First-principles data

P substituting for O in monoclinic HfO₂ (P2₁/c) (charge 0, spin 1/2, on the O site with 3 Hf at a mean 2.08 Å, about C1 symmetry, nucleus: O with 4 Hf at 2.14 to 2.31 Å, 2.98 Å from the atom with the most spin) was studied in PBEsol on HSE06 geometries (remark: this charge is never the stable one), where its isotropic ¹⁷O hyperfine coupling a equals -12.3 MHz, its axial ¹⁷O hyperfine coupling b (A∥ = a + 2b) equals -3.48 MHz, its quadrupole coupling eQVzz/h of ¹⁷O equals -0.93 MHz and its net spin on the atom (in its Voronoi cell) equals 0.027 electrons. Within PBEsol on HSE06 geometries, an O vacancy adjacent to a Si vacancy in low quartz (SiO₂) (charge -1, spin 1/2, about C1 symmetry, nucleus: O with 1 Si at 1.60 Å, 2.43 Å from the atom with the most spin) is found to have an isotropic ¹⁷O hyperfine coupling a of -58.6 MHz, an axial ¹⁷O hyperfine coupling b (A∥ = a + 2b) of -67.4 MHz, a quadrupole coupling eQVzz/h of ¹⁷O of -6.92 MHz and a net spin on the atom (in its Voronoi cell) of 0.458 electrons. Within r2SCAN on HSE06 geometries, interstitial O next to interstitial O in alpha-Al2O3 (R-3c) (charge +2, spin 1, about C1 symmetry, nucleus: O with 1 O at 1.38 Å and 2 Al at 1.83 to 1.87 Å, 3.19 Å from the atom with the most spin) (remark: in a test radical the isotropic part was over 25% off the all-electron value) is found to have an isotropic ¹⁷O hyperfine coupling a of -4.57 MHz and an axial ¹⁷O hyperfine coupling b (A∥ = a + 2b) of -8.62 MHz.